Calculated properties

α-cristobalite SiO2 (101) with a trimethylsiloxy grafting density of 2.4 nm⁻² and a surface OH density of 2.4 nm⁻², O atom (in C3H6O2; bonded to C, and to Si of the surface) of reacted EtCOOH (turned into C4H9O2 (with CH3 from the slab, on Si)), adsorbed at a surface density of 0.61 × 10¹⁴ per cm² / r²SCAN on r²SCAN+rVV10 geometries (remark: one of several forms of this termination; other products may be lower) / O Bader charge (ground state): -1.41 e / Bader charge on O in the core-hole state, including the charge of the hole: -0.80 e / Bader electrons gained by the adsorbate upon core-hole creation (overestimates the charge transfer): 0.34